DFT results

GGA-PBE run on NbMoN2 (P-3m1), +2% uniaxial strain along [0001] finished: density of states N(E) averaged over approximately EF ± 0.2 eV = 0.416 states/eV per atom, E_strain = 8.515 meV atom⁻¹, uniaxial stress (tension positive) = 13.24 GPa
GGA-PBEsol run on intermetallic AgCu2Sn (P-6m2), -1.6% equibiaxial strain in (0001) finished: density of states N(E) averaged over approximately EF ± 0.2 eV = 0.427 states/eV per atom, Fermi-surface average of vF = 9.483 10⁵ m/s, E_strain = 4.733 meV atom⁻¹, average of the two in-plane principal stresses (tension taken as positive) = -2.549 GPa
DFT-LDA run on scandium gallium aluminum arsenide ScGaAl2As4 (I4/mmm) finished: density of states N(E) averaged over approximately EF ± 0.2 eV = 0.409 states/eV per atom
GGA-PBE run on theta-Ga2Cu finished: density of states N(E) averaged over approximately EF ± 0.2 eV = 0.346 states/eV per atom, Fermi-surface average of vF = 10.40 10⁵ m/s
GGA-PBE run on hafnium tantalum zirconium silicide HfTaZr2Si4 (Pmmm), with the lattice vectors of HfTaV2Si4 finished: density of states N(E) averaged over approximately EF ± 0.2 eV = 0.495 states/eV per atom
r²SCAN run on zirconium tungsten carbide ZrWC2 (R-3m) finished: density of states N(E) averaged over approximately EF ± 0.2 eV = 0.272 states/eV per atom, Fermi-surface average of vF = 6.176 10⁵ m/s
DFT-LDA run on AgCoO2 (silver cobaltite) (P4/mmm), at 16 GPa (remark: not the ground state) finished: density of states N(E) averaged over approximately EF ± 0.2 eV = 1.210 states/eV per atom, Fermi-surface average of vF = 2.014 10⁵ m/s, spin polarization P close to the Fermi level = -76.50 %, maximum atom-resolved spin moment = 2.614 μB
GGA-PBE run on ordered Cu3Sn0.5Ge0.5 (Pmm2) finished: density of states N(E) averaged over approximately EF ± 0.2 eV = 0.256 states/eV per atom
MS2 run on Sb (P63/mmc) (remark: doubtful) finished: density of states N(E) averaged over approximately EF ± 0.2 eV = 0.440 states/eV per atom
r²SCAN run on Al3Mn (Pm-3m) finished: density of states N(E) averaged over approximately EF ± 0.2 eV = 0.455 states/eV per atom, Fermi-surface average of vF = 6.966 10⁵ m/s, spin polarization P close to the Fermi level = -4.53 %, maximum atom-resolved spin moment = 3.411 μB
rSCAN run on molybdenum silicide MoSi (Cmmm), with the lattice vectors of TiSi finished: density of states N(E) averaged over approximately EF ± 0.2 eV = 0.823 states/eV per atom
PBE+D3(BJ) run on LiHN2O6 (R32) (remark: doubtful) finished: density of states N(E) averaged over approximately EF ± 0.2 eV = 0.496 states/eV per atom
optB88-vdW run on Ti2CS2 (I4/mmm), +1% biaxial strain in the (001) plane (remark: doubtful) finished: density of states N(E) averaged over approximately EF ± 0.2 eV = 0.272 states/eV per atom
rSCAN run on intermetallic FePtPdNi (Pmmm), -3.6% equibiaxial strain in (001) finished: density of states N(E) averaged over approximately EF ± 0.2 eV = 0.569 states/eV per atom, Fermi-surface average of vF = 4.095 10⁵ m/s, spin polarization P close to the Fermi level = -56.95 %, maximum atom-resolved spin moment = 3.542 μB
DFT-LDA run on intermetallic Ag3CuNi2Sn2 (Pm), under uniaxial strain of +1% in the [001] direction (remark: doubtful: the average over energy may be far from the value at the Fermi level itself, and can even change the other way) finished: density of states N(E) averaged over approximately EF ± 0.2 eV = 0.454 states/eV per atom
GGA-PBEsol run on barium strontium ruthenium oxide BaSrRu2O6 (Fm-3m) finished: density of states N(E) averaged over approximately EF ± 0.2 eV = 0.612 states/eV per atom, spin polarization P close to the Fermi level = 5.77 %, maximum atom-resolved spin moment = 0.962 μB
GGA-PBE run on copper indium fluoride CuInF4 (Cmmm), sheared by +1.8% between the [010] and [100] axes (remark: doubtful) finished: density of states N(E) averaged over approximately EF ± 0.2 eV = 0.251 states/eV per atom, spin polarization P close to the Fermi level = -73.39 %
GGA-PBE run on NiSi2 (nickel disilicide) (Fm-3m), under uniaxial strain of -1% in the [110] direction finished: density of states N(E) averaged over approximately EF ± 0.2 eV = 0.294 states/eV per atom, Fermi-surface average of vF = 6.528 10⁵ m/s
WC run on Mn2Fe2PtNi3 (Amm2), -0.5% uniaxial strain along [100] finished: density of states N(E) averaged over approximately EF ± 0.2 eV = 0.925 states/eV per atom, spin polarization P close to the Fermi level = -24.60 %, maximum atom-resolved spin moment = 3.056 μB
GGA-PBE run on silver hydride Ag2H (P-3m1) finished: density of states N(E) averaged over approximately EF ± 0.2 eV = 0.134 states/eV per atom
GGA-PBEsol run on Ga2Se2Te, sheet, with the lattice vectors of Sb2Se2Te (remark: doubtful) finished: density of states N(E) averaged over approximately EF ± 0.2 eV = 0.525 states/eV per atom
GGA-PBE run on zirconium titanium vanadium carbide ZrTi2VC4 (Pmmm), -3.6% biaxial strain in (001), no Poisson relaxation finished: density of states N(E) averaged over approximately EF ± 0.2 eV = 0.295 states/eV per atom, E_strain = 57.22 meV atom⁻¹, average of the two in-plane principal stresses (tension taken as positive) = -25.95 GPa
GGA-PBEsol run on TaW2N3 (P-6m2) finished: density of states N(E) averaged over approximately EF ± 0.2 eV = 0.417 states/eV per atom
DFT-LDA run on Ge3SSe5, sheet, with the lattice vectors of Pt3SSe5 (remark: doubtful) finished: density of states N(E) averaged over approximately EF ± 0.2 eV = 0.225 states/eV per atom
GGA-PBEsol run on HfPtSe2Te2, sheet finished: density of states N(E) averaged over approximately EF ± 0.2 eV = 0.187 states/eV per atom
SCAN run on intermetallic PdLiAl4 (R-3m), at 7.5 GPa finished: density of states N(E) averaged over approximately EF ± 0.2 eV = 0.332 states/eV per atom
r²SCAN run on ruthenium nickel silicide RuNiSi2 (P4/mmm), at 6 GPa finished: density of states N(E) averaged over approximately EF ± 0.2 eV = 0.276 states/eV per atom, Fermi-surface average of vF = 5.310 10⁵ m/s
DFT-LDA run on barium titanium ruthenium oxide Ba2TiRuO6 (P4/mmm) finished: density of states N(E) averaged over approximately EF ± 0.2 eV = 0.424 states/eV per atom
r²SCAN run on RuIrAg2Al5 (Pmm2) finished: density of states N(E) averaged over approximately EF ± 0.2 eV = 0.529 states/eV per atom, spin polarization P close to the Fermi level = -25.55 %, maximum atom-resolved spin moment = 1.479 μB
revPBE run on WMoN2 (P3m1), +1% biaxial strain in the (10-10) plane finished: density of states N(E) averaged over approximately EF ± 0.2 eV = 0.697 states/eV per atom, E_strain = 3.290 meV atom⁻¹, average of the two in-plane principal stresses (tension taken as positive) = 4.400 GPa
r²SCAN run on CdSiSb2 (P4/mmm) finished: density of states N(E) averaged over approximately EF ± 0.2 eV = 0.457 states/eV per atom
GGA-PBE run on hafnium cobalt palladium silicide HfCo2PdSi4 (Pm), -2.25% biaxial strain in (010), no Poisson relaxation finished: density of states N(E) averaged over approximately EF ± 0.2 eV = 0.447 states/eV per atom, E_strain = 18.07 meV atom⁻¹, average of the two in-plane principal stresses (tension taken as positive) = -9.540 GPa